crystal  system  method  remark  top zone-centre optical mode [cm-1]
WSe2  sheet  PBEsol  without LO-TO splitting  309